trigonal PbCd2SeTe2 (P3m1)
functional: vdW-DF2
electronic DOS in a window of about ±0.2 eV centered on the Fermi energy: 0.238 states/eV per atom

orthorhombic Sn3Si6C (Imm2)
functional: r2SCAN
electronic DOS in a window of about ±0.2 eV centered on the Fermi energy: 0.121 states/eV per atom